| Formula | Symmetry | Method | Theoretical fundamental gap including spin–orbit effects [eV] |
|---|---|---|---|
| potassium calcium uranium oxide K4CaU3O12 | Im-3m | HSE06 | 3.26 |
| Bi2SeCl | R-3m | HSE06 | 0.00 |